Computed values

clean ruthenium (0001) surface, reaction [C2H3O2]* + TiCl4 → Cl* + [C2H3O2]TiCl3* at a full inhibitor layer of acetic acid (bound by AcOH → C2H3O2* + ½ H2; 7.6 per nm²), slab cell with a surface area of 1.57 nm²
functional: r2SCAN+rVV10
Bader charge of the reacting Ru atom at the transition state: 0.09 e
Bader charge of the reacting O atom at the transition state: -1.19 e
Bader charge of the reacting Ti atom at the transition state: 2.05 e
Bader charge of the reacting Cl atom at the transition state: -0.60 e